Calculated properties

Sc3TaN4 (P63/mmc) / the RPA on the bulk modulus (on r²SCAN's orbitals) / bulk modulus in the random-phase approximation: 250 GPa
ScZr2N3 (C2/m) / the RPA on the bulk modulus (on r²SCAN's orbitals) / bulk modulus in the random-phase approximation: 249 GPa